Calculated properties

PBEsol+DMFT gives TiFe$_2$Al [P4/mmm, #123] a largest long-lived d-shell local moment in the paramagnetic state of 0.402 μ_B and a largest equal-time local magnetic moment of any d shell of 1.701 μ_B.